Crystal; Space group; System; Method; Result
orthorhombic Zr-Rh compound Zr3Rh; Cmcm, no. 63; -; r2SCAN; "elastic stiffness constant C11 156 GPa; elastic stiffness constant C12 88.3 GPa; elastic stiffness constant C13 90.7 GPa; elastic stiffness constant C22 129 GPa; elastic stiffness constant C23 103 GPa; elastic stiffness constant C33 150 GPa"
CeCoAl; C2/m; -; r2SCAN; "450 nm reflectance 46 %; 550 nm reflectance 50 %; 633 nm reflectance 50 %; 650 nm reflectance 50 %"
orthorhombic La3AsO7; Cmcm, no. 63; -; r2SCAN shifted to the HSE06 gap; "index of refraction for a-polarized light (589 nm) 2.02; refractive index n along [010] at λ = 589 nm 2.05; real part of the refractive index for E ∥ c at 589 nm 2.07"
cubic Y-Mg-Au-Zn compound YMgAuZn; F-43m, no. 216; Mössbauer signal from 197Au nuclei; r2SCAN; nuclear quadrupole splitting of Au 0.00 mm/s
trigonal Gd2H2IBr3; P3m1, no. 156; -; r2SCAN+rVV10; magnetic moment 0.00 Bohr magnetons per atom
TaMnIr2; I4/mmm; -; r2SCAN; calculated band gap 0.00 eV
Pd5AuSb; P4/mmm; -; r2SCAN; "average QTAIM atomic volume of Pd 16.8 Å^3; average QTAIM atomic volume of Au 17.9 Å^3; average QTAIM atomic volume of Sb 17.6 Å^3"
triclinic C12H14I2N2O8; P-1, no. 2; -; r2SCAN+rVV10; "hole mass mh at 10° off the b-axis 9.9 m₀; m*h (15° off [10−1]) 17 m₀; m*h (29° off [101]) 24 m₀"
tetragonal silver cadmium iron fluoride (AgCdFeF6); P42nm, no. 102; -; r2SCAN+U; "me* (DOS) 28 m₀; effective conduction band density of states (300 K) 3.7e+21 cm⁻³; splitting between the lowest CB and the next like-spin CB 0.00 eV; hole mass 5.5 m₀; mdh* 16 m₀; effective valence band density of states (300 K) 1.6e+21 cm⁻³"
Zr3Ir5; Cmmm; -; r2SCAN; ρλ figure of merit along the worst transport axis 17.8 ×10⁻¹⁶ Ω m²
monoclinic YbZrSi2O7; C2, no. 5; -; r2SCAN shifted to the HSE06 gap+SOC; "refractive index n along [010] at λ = 589 nm 2.99; principal refractive index at 589 nm (axis nearly normal to the ab plane) 1.86; index of refraction at 8° to the a-axis for a wavelength of 589 nm 2.94"
hexagonal SrRh6SiBi3; P-6m2, no. 187; -; r2SCAN; "volume-normalized absorption cross section of a small nanosphere in water (400–700 nm) 15 μm²/μm³; volume-normalized absorption cross section of a small nanosphere in water (700–1350 nm) 4.6 μm²/μm³"